At the r²SCAN+rVV10 level, C10H14Cl4 (space group P21) shows an electron mass (along a) of 2.1 m_e, an electron mass (along b) of 6.0 m_e and an electron mass (normal to the ab plane) of 22 m_e. At the DFT (r2SCAN) level, RhPt2Zn (space group Cmmm) shows a states at the Fermi level per eV per atom of its element (Rh 4d) of 1.25, a states at the Fermi level per eV per atom of its element (Pt 5d) of 0.61 and a states at the Fermi level per eV per atom of its element (Zn 3d) of 0.011.